UWO5 (P2221) was studied in HSE06 hybrid DFT, where its calculated least direct gap equals 1.08 eV.